Calculated properties

With PET-OMAD-S (machine-learned potential), we obtain for Al3B3N5As (Amm2) a formation energy of -0.41 eV/atom. With DFT (PBE), we obtain for ScAlBi2 (R-3m) a formation energy of -0.12 eV/atom. Calculations on BaCaHg2O4 (P4/mmm) with DFT (PBE) yield a formation energy of -1.36 eV/atom. With DFT (PBEsol), we obtain for HfTiN2 (P-6m2) a formation energy of -1.85 eV/atom. With DFT-LDA, we obtain for Re2STe3 (P-3m1) a formation energy of 0.04 eV/atom. With BLYP, we obtain for CdHgS2 (P-4m2) a formation energy of -0.54 eV/atom. Calculations on Mn2Ir3Ni3 (P4mm) with DFT (r2SCAN) yield a formation energy of -0.19 eV/atom. With DFT (r2SCAN), we obtain for PbGa2O4 (Ama2) (remark: doubtful: it includes the strain energy of another functional's geometry) a formation energy of -1.86 eV/atom. Calculations on In2AlNAs2 (I-4m2) with DFT (PBE) yield a formation energy of -0.08 eV/atom. Calculations on K2NiC2O6 (Fdd2) with PBE+U yield a formation energy of -1.91 eV/atom. With MACE-MPA-0 (machine-learned potential), we obtain for ScGaZnO4 (R3m) a formation energy of -2.47 eV/atom. Calculations on Ge2Si (I4/mmm) with AM05 yield a formation energy of 0.32 eV/atom. With r2SCAN+D3(BJ), we obtain for Li2CuBr3 (P-3m1) (remark: doubtful: it includes the strain energy of another functional's geometry) a formation energy of -1.36 eV/atom. Calculations on Hf3Mo3CN5 (P3m1) with DFT (PBEsol) (remark: doubtful: it includes the strain energy of another functional's geometry) yield a formation energy of -1.03 eV/atom. Calculations on LiCd2 (P6/mmm) with DFT (PBEsol) yield a formation energy of -0.18 eV/atom. Calculations on Ga3LuO6 (Cm) with MACE-MPA-0 (machine-learned potential) yield a formation energy of -2.44 eV/atom. With PBE+D3(BJ), we obtain for Ca2CdSnCl8 (P4mm) a formation energy of -1.67 eV/atom. With DFT (PBEsol), we obtain for BaCaPb2O6 (P4/mmm) a formation energy of -1.66 eV/atom. With DFT (PBE), we obtain for NaCu3O2 (R-3m) (remark: doubtful: it includes the strain energy of another functional's geometry) a formation energy of -0.64 eV/atom. With DFT (PBE), we obtain for YMo4N5 (P4/mmm) (remark: doubtful: it includes the strain energy of another functional's geometry) a formation energy of -0.19 eV/atom. Calculations on CdCuO2 (R3m) with DFT (PBE) yield a formation energy of -0.62 eV/atom. Calculations on an ultrathin sheet of ScSb3Te6 with DFT (PBEsol) yield a formation energy of -0.36 eV/atom. With DFT (PBE), we obtain for Al5GaSb6 (P31m) a formation energy of -0.16 eV/atom. With MACE-MPA-0 (machine-learned potential), we obtain for LiLu4AlTe8 (F-43m) a formation energy of -1.15 eV/atom.